Simulation summary

Compound	Symmetry	Case	Method	Remark	Result
a-InGaZnO<sub>4</sub> with OH coverage of 6.9 nm⁻²	-	adsorbed product of the step O-H* + O-Ta(NMe2)4* → (O)2Ta(NMe2)3* + HNMe2 (earlier: Ta(NMe2)5 binds at O-H and loses NMe2 as HNMe2), coverage 0.86 per nm²	r²SCAN on r²SCAN+rVV10 geometries	one small patch, and a learned potential made the glass; the surface is metastable, as it has a lower form; the product may have lower forms	vacuum level (VL) shift due to the adsorbate, referenced to the adsorbate-free surface -0.99 eV
m-hafnium oxide	-	Sn dopant on a Hf site neighboring a Mg dopant on a Hf site, charge -1, spin 1/2, about C1 symmetry, nucleus: Sn with 7 O at 2.04 to 2.36 Å, part of the defect, 2.21 Å from the atom with the most spin	r²SCAN on HSE06 geometries	this charge is never the stable one; the isotropic part lacks core polarization	Fermi contact term of the ¹¹⁹Sn hyperfine interaction 133 MHz; anisotropic ¹¹⁹Sn hyperfine coupling constant b (A∥ = a + 2b) 4.49 MHz
surface reaction CH<sub>3</sub>CH<sub>2</sub>I_ads → CH<sub>2</sub>CH<sub>2</sub>I_ads + H_ads on Ru(0001) with 11.8 × 10¹⁴ cm⁻² of preadsorbed F	-	1.02 nm² cell	rev-vdW-DF2	this method missed its lab check on clean surfaces' barriers; the barrier may be far too high, as the path may not begin at the reactant's lowest pose; the clean surface's value is doubtful	transition-state energy relative to that on the clean surface, both referenced to the gas phase 1.78 eV
cubic AuAl<sub>2</sub> (purple plague)	Fm-3m	In diffusion by exchange with a vacancy, on Al's site, paired with a vacancy of Al, rich limits set by the pure elements or spontaneous vacancies, ignoring other compounds	RPBE on r²SCAN geometries	the same calculation in r2SCAN missed its lab check; diffusion in real samples may be far faster	activation energy of diffusion with equilibrium vacancies, Au-rich 1.54 eV; activation energy of diffusion with equilibrium vacancies, Al-rich 2.17 eV
alpha-Al2O3	R-3c	Si on Al's site next to Zr on Al's site, in its lowest form at each charge	DD-r²SCAN	not checked against measurements	transition level ε(2-/0) measured from the VBM 8.73 eV; pressure coefficient of the (0/-2) charge transition level with respect to the valence band edge 29 meV/GPa; pressure derivative of the (0/-2) level depth below the conduction-band minimum 21 meV/GPa
Ruddlesden-Popper phase Sr<sub>4</sub>Ti<sub>3</sub>O<sub>10</sub> with 2 Zr substituted for Ti in a cell of 2 formula units	-	lowest arrangement found, stress-free, space group P21/c, the ideal Ruddlesden-Popper cell's axes a ≤ b, single domain at 0 K and fixed strain	GGA-PBEsol	the same calculation in r2SCAN+rVV10 missed its lab check; the Ruddlesden-Popper cell can't hold tilts that may lower it; seems to include a switch that may be irreversible	ΔD/(ε<sub>0</sub> ΔE) along b between E = ±1 MV/cm 167; change in polarization along b on applying 1 MV/cm 14.73 μC/cm²; dielectric energy density at an applied field of 1 MV/cm in the b direction 6.51 J/cm³
tetragonal HfSiO<sub>4</sub> (hafnium silicate)	I4<sub>1</sub>/amd	Co dopant on a Hf site, net spin 6 μB at charge +1 and 5 μB at charge 0	r²SCAN	the same atoms are lower as another defect; the spin is unsure; one charge would lose its carrier to a band; depends on the cell's size	configuration coordinate displacement ΔQ for the +1/0 transition 0.45 amu^½ Å; max. atomic displacement, +1/0 0.01 Å
α-cristobalite SiO<sub>2</sub>(101) surface with 4.9 single silanol groups per nm²	-	band of the bend of OH bonded to Si (one mode per cell) at the reacting site before the step O-HfCl(OH)2* + H2O → O-Hf(OH)3* + HCl (earlier: HfCl4 binds at O-H and loses Cl as HCl, then H2O replaces the grafted group's Cl with OH, releasing HCl (twice)), 1.6 nm² cell	rev-vdW-DF2	such values missed their lab check in r2SCAN+rVV10	harmonic normal-mode frequency 1036 cm⁻¹
GeS<sub>2</sub> (amorphous)	-	reaction Ge-S + H2S → Ge-SH + H-S of one molecule with one Ge-S bond, mean over 3 typical bonds	PBE0-D3(BJ) on r²SCAN+rVV10 geometries	barely checked against measurements; a learned potential made the glass; probably about 0.2 eV too low, to judge by coupled cluster on molecules	E(TS) − E(free molecule) − E(empty glass) 1.18 eV; reaction barrier measured from the molecule's most stable state beside the bond 1.07 eV
hydrogen interstitial (H_i) in amorphous In-Si oxide with In:Si = 14:1	-	152-atom sample no. 2, Fermi level at the conduction band minimum, against ½H2	r²SCAN	a learned potential made the glass; the activation energy is too high, to judge by measurements on In-Ga-Zn oxides	formation plus migration energy for long-range diffusion, from the lowest-energy site, charge state +1 -0.36 eV
elementary step MoI<sub>4</sub>(ads) + Si(ads) → MoI<sub>3</sub>(ads) + SiI(ads) on tetragonal MoSi<sub>2</sub>(110) (Mo/Si termination)	-	-	r²SCAN+rVV10//rev-vdW-DF2	this method puts whole depositions too far uphill	ΔE<sub>rxn</sub> (species adsorbed separately) 0.93 eV
(111)-oriented germanium in which every top surface atom carries one H atom	-	etch step (*Ge)SiH3 + HF(g) → *GeH + SiH3F(g) (HF breaking the last Si-Ge back bond), 1.25 nm² cell	r²SCAN+rVV10	its k-points omit Γ, so the gap may be too wide	lowest unoccupied energy level of the slab relative to vacuum after the reaction step and removal of any gaseous product -3.20 eV
β-ZrF4(100)	-	ligand transfer F* + CH3OH → OCH3* + HF, which hands OCH3 to a top Zr atom (originally bonded to 6 F), 1.54 nm² cell	rev-vdW-DF2//r²SCAN+rVV10	r2SCAN+rVV10 missed its lab check on barriers; the saddle may be that of another motion	activation energy E<sub>a</sub>, referenced to the adsorbed state 1.16 eV; ΔE<sub>TS</sub> (relative to the separated reactants) -0.16 eV; backward barrier from the adsorbed product state 0.13 eV; overall activation energy with desorption included, taken as the largest climb from any state to a later one 1.24 eV
polar o-Hf<sub>0.5</sub>Zr<sub>0.5</sub>O<sub>2</sub> with 6.25% of the cations replaced by Lu and 1.56% of the O sites left vacant as compensation	-	(001) film at 0% biaxial strain, one quasi-random Hf15Zr15Lu2O63 cell, uniform polarization reversal with the polar and spacer layers swapping roles	HSE06 on r²SCAN+rVV10 geometries	not checked against measurements	energy barrier for polarization reversal 48.4 meV per formula unit
the gas-phase protolysis Mo(CH2CHCH2)Cp(CO)2 + HBr → MoCpBr(CO)2 + CH3CHCH2	-	-	ωB97X-D3(BJ)	-	Δ<sub>r</sub>S(298 K, 1 bar) 56.3 J/(mol K); zero-point vibrational energy contribution to the heat of reaction 5.4 kJ/mol
a-Ga<sub>2</sub>O<sub>3</sub>	-	O atom (bonded to 3 Ga; 3.65 Å from the defect) at interstitial H (charge -1; as a hydroxyl; nearest metals Ga at 2.5 Å, Ga at 2.5 Å, Ga at 2.7 Å, Ga at 3.2 Å and Ga at 3.2 Å)	LAK on r²SCAN geometries	such values missed their lab check; a learned potential made the glass; metals trap two of the electrons	NQCC C_Q for ¹⁷O 4.89 MHz
amorphous InGaO_x (In/Ga = 1/5)	-	O atom (bonded to 1 In and 2 Ga; 2.67 Å from the defect) at an O vacancy holding one H (charge +1; as H on metal; the missing O was bonded to 3 Ga; nearest metals Ga at 1.8 Å, Ga at 1.9 Å, Ga at 2.2 Å, Ga at 3.6 Å and Ga at 3.8 Å)	LAK on r²SCAN geometries	such values missed their lab check; a learned potential made the glass	NQCC C_Q for ¹⁷O -5.40 MHz
bare monoclinic-phase ZrO<sub>2</sub> (-111) substrate	-	C atom (bonded to 3 H and N; C-N 1.43 Å; one of 7 alike) of intact adsorbed Sn(NMe2)4, coverage 0.75 per nm²	PBEsol ΔSCF on r²SCAN+rVV10 geometries	not checked against measurements	C 1s XPS peak shift in binding energy, referenced to the C site bonded to 3 H and N in the gas-phase TDMASn precursor -0.87 eV
Mg replacing Ru at the coincidence interface of RuAl(110) with O-terminated α-quartz SiO<sub>2</sub>(0001)	-	most stable site, one solute atom per 1.26 nm², matched at 10:6 surface cells, rotated by 0°, SiO2 strained by 1.1% and -1%	r²SCAN	an idealized interface, with no sites tried inside the SiO2; the partner has distorted; may not be fully relaxed; the host has moments that may be an artifact; the interface was relaxed in a higher electronic state	d<sub>min</sub>(Mg-O) at the Mg solute 1.97 Å; q<sub>Bader</sub> of the Mg solute 1.67 e; V<sub>Voronoi</sub> of the Mg solute 15.5 Å³
amorphous InGaO_x (In/Ga = 1/1)	-	O atom (bonded to 2 In and 1 Ga; 3.45 Å from the defect) at an O vacancy holding one H (charge -1; as H on metal; the missing O was bonded to 1 In and 2 Ga; nearest metals Ga at 2.0 Å, Ga at 2.2 Å, In at 2.3 Å, In at 2.8 Å and In at 3.5 Å)	HSE06 on r²SCAN geometries	such values missed their lab check; a learned potential made the glass; metals trap two of the electrons, and in HSE06 such forms are almost never as stable as charge +1; includes a lasting rearrangement of the glass	NQCC C_Q for ¹⁷O -4.61 MHz
adsorbate-free Al (111) facet	-	surface Al atom (bonded to 9 Al, and to N of the adsorbate; 0.2 Å above the adsorbate-free surface's top heavy atom; one of 2 alike) beside the adsorbed product of the step N2H4 → NH2* + NH2* (N2H4 dissociates at its N-N bond), coverage 0.91 per nm²	PBEsol ΔSCF on r²SCAN+rVV10 geometries	its lab check passed, but had no case like this; the product may have lower forms	Al 2p3/2 core-level binding energy (CLBE, Fermi-level reference, aligned to one measured peak) 73.06 eV; Al 2p3/2 core-level shift with respect to the substrate line 0.42 eV
the reaction CHCCCHCCHO* + O* → CHCCCHCCO* + OH* on Ir(100)	-	-	rev-vdW-DF2	close to its periodic image, so may depend on the cell's size	TS C···H distance (bond cleavage) 1.38 Å; hydrogen-oxygen distance in the activated complex (bond being formed) 1.15 Å; ν<sub>imag</sub> of the transition state (magnitude, slab frozen) 1023 cm⁻¹; transition-state net Bader charge of the adsorbate -1.17 e; ΔE<sub>ZPE</sub>‡ for the forward reaction -0.16 eV
NiAl film grown by thermal ALD from successive NiCl<sub>2</sub>, Al(CH<sub>3</sub>)<sub>2</sub>Cl and H<sub>2</sub> exposures, in that order, on Al-terminated NiAl(100)	-	doses: 10 Pa for 2 s then 100 Pa for 10 s then 100 Pa for 10 s, with 5 s purges	a mean-field microkinetic model on optB88-vdW//rev-vdW-DF2 (worse than guessing on published processes)	this model missed its lab check; growth may be false or begin too cold, as the functionals may put it too far downhill; growth from the precursor alone may be false; saturation is unsure, as dense layers rebuild the surface; no growth of NiAl, with solid C favoured; not yet steady; a gap in growth may be false, as a full layer can jam in the model	net areal density of Al atoms added per cycle at 200 °C 0.049 atoms/nm²; net areal density of Ni atoms added per cycle at 200 °C 0.030 atoms/nm²
hexagonal SiC (silicon carbide)	P6<sub>3</sub>mc	PKA on the Si sublattice, 4H polytype, on one of the polytype's inequivalent sites, bonded to 4 C, 192-atom cell at 0 K, kicked along [1 -0.61 -0.39 0.7], 33° from pointing at a bonded neighbour, on a line that passes 0.7 Å from the Si atom 3.0 Å ahead, one trajectory after a recoil of 81 eV	r²SCAN molecular dynamics	-	PE at 3.35 fs, referenced to the perfect lattice 9.29 eV; PE at 4.82 fs, referenced to the perfect lattice 15.31 eV; PE at 7.48 fs, referenced to the perfect lattice 19.34 eV; PE at 11.1 fs, referenced to the perfect lattice 32.82 eV; PE at 16.73 fs, referenced to the perfect lattice 31.22 eV; PE at 24.83 fs, referenced to the perfect lattice 44.23 eV
cubic InP (indium phosphide)	F-43m	Si_In substitutional defect in the In core of a 60° full dislocation, Burgers vector 1/2⟨110⟩, line along ⟨110⟩, glide plane (111), core structure: glide set, with a 5/7 ring and a single period, one defect per 16.7 Å of line	r²SCAN	this method missed its lab check in Si; includes the potential of a charged line, which depends on the cell	segregation energy to the dislocation with E<sub>F</sub> at VBM + 0.22 eV, sign chosen so that positive means attraction 0.62 eV; segregation energy to the dislocation with E<sub>F</sub> at VBM + 0.89 eV, sign chosen so that positive means attraction 0.70 eV
amorphous GaZnO_x (Ga/Zn = 5/1)	-	Ga atom (bonded to 4 O; 3.44 Å from the defect) at interstitial H (charge +1; as a hydroxyl; nearest metals Ga at 2.4 Å, Ga at 2.5 Å, Ga at 2.7 Å, Ga at 3.1 Å and Ga at 3.4 Å)	HSE06 on r²SCAN geometries	such values missed their lab check; a learned potential made the glass; includes a lasting rearrangement of the glass	⁷¹Ga quadrupolar coupling constant C_Q 8.5 MHz
protonolysis reaction NbF<sub>5</sub>(g) + CH<sub>3</sub>CH<sub>2</sub>OH(g) → Nb(CH<sub>3</sub>CH<sub>2</sub>O)F<sub>4</sub>(g) + HF(g)	-	-	PBE0-D3(BJ)//ωB97X-D3(BJ)	the same calculation in ωB97M-V missed its lab check on transition metals' reaction enthalpies	enthalpy of reaction at 298 K -1.4 kJ/mol
the reaction SiI2* → SiI* + I* on Si-terminated NbSi2(10-12) precovered with 15.6 Si per nm²	-	1.53 nm² cell	rev-vdW-DF2	not checked against measurements; the surface itself rearranges; the layer rearranges into a lower form than its reference; an adsorbed state may be short-lived; the layer has a lower arrangement that the search missed; the layer is metastable	ΔE<sub>rxn</sub> (species adsorbed separately) -0.46 eV
adsorbate-free Rh (111) facet	-	surface Rh atom (bonded to 9 Rh, and to C of the adsorbate; 0.1 Å above the adsorbate-free surface's top heavy atom; one of 6 alike) beside the adsorbed product of the step Co(C5H5)(CO)* → Co(C5H5)* + CO* (earlier: CoCp(CO)2 dissociates at its bond to CO), coverage 1.01 per nm²	RPBE ΔSCF on r²SCAN+rVV10 geometries	its lab check passed, but had no case like this; may be in another magnetic state; the product may have lower forms	Rh 3d5/2 core-level binding energy (CLBE, Fermi-level reference, aligned to one measured peak) 306.90 eV; Rh 3d5/2 core-level shift with respect to the substrate line -0.32 eV
amorphous GaZnO_x (Ga/Zn = 2/1)	-	Ga atom (bonded to 4 O; to 5 O without the defect; 2.18 Å from the defect) at an O vacancy holding one H (charge +1; as H on metal; the missing O was bonded to 2 Ga and 2 Zn; nearest metals Ga at 1.7 Å, Ga at 2.2 Å, Zn at 2.5 Å, Zn at 2.5 Å and Zn at 2.9 Å)	HSE06 on r²SCAN geometries	such values missed their lab check; a learned potential made the glass	⁷¹Ga quadrupolar coupling constant C_Q 31.9 MHz
Pca2₁ ZrO<sub>2</sub> with 12.5% Ti on the cation sites	-	clamped to the polar phase's (111) plane at 0% biaxial strain, in its own lowest orientation, one quasi-random Zr28Ti4O64 cell	LDA	not checked against measurements	energy relative to the polar o-phase (Pca2_1) film 0.0 meV per formula unit
amorphous InZnO_x (In/Zn = 2/1)	-	Zn atom (neighbours O at 1.91, 2.03 and 2.05 Å; H at 1.67 Å; nearest metal Zn at 2.84 Å; 1.67 Å from the defect) at interstitial H (charge -1; as H on metal; nearest metals Zn at 1.7 Å, In at 2.1 Å, In at 3.0 Å, Zn at 3.3 Å and In at 3.9 Å)	LAK ΔSCF on r²SCAN geometries	not checked against measurements; a learned potential made the glass; usually not the lowest form at this charge; without the cell's charged background, about 0.2 eV higher per unit of positive charge	Zn 2p binding energy relative to the average for zinc in the defect-free film -0.09 eV